{"compound": "clean TiN(100) slab", "system": "surface Ti atom (bonded to 5 N, and to Al of the adsorbate; 0.2 Å below the adsorbate-free surface's top heavy atom) beside the adsorbed product of the step AlMe2(OiPr) → AlMe(OiPr)* + Me*, surface coverage 0.86 nm⁻²", "method": "RPBE ΔSCF on r2SCAN+rVV10 geometries", "remark": "its lab check passed, but had no case like this; the program warned about the relaxation's electronic state; the product may have lower forms", "Ti 2p3/2 relative binding energy (substrate line set to zero) [eV]": -0.35}
{"compound": "hydroxyl-covered anatase TiO2(001) with a terminal OH density of 4.7 × 10¹⁴ cm⁻²", "system": "surface Ti atom (bonded to 6 O; 1.5 Å below the adsorbate-free surface's top heavy atom; Ti-O 1.81 to 2.16 Å) beside intact adsorbed ZrCl4, surface coverage 0.78 nm⁻²", "method": "PBEsol ΔSCF on r2SCAN+rVV10 geometries", "remark": "its lab check passed, but had no case like this; the real surface's full reconstruction is left out; less sure, as electrons probably drifted into a level that the hole pulls down; less sure for a transition metal in a compound", "Ti 2p3/2 relative binding energy (substrate line set to zero) [eV]": -0.26}